Calculated properties

LAK on r²SCAN geometries predicts that an In atom (bonded to 4 O and 1 H; to 6 O without the defect; 1.95 Å from the defect) at an O vacancy holding two H (charge 0; as two H on metals; the missing O was bonded to 3 In and 1 Zn; nearest metals In at 2.1 Å, In at 2.3 Å, Zn at 2.3 Å, In at 2.4 Å and Zn at 2.9 Å) in amorphous-phase InGaZnO4 (remark: such values missed their lab check, which had only other elements; a learned potential made the glass; includes a lasting rearrangement of the glass) has a C_Q(¹¹⁵In) of -205 MHz.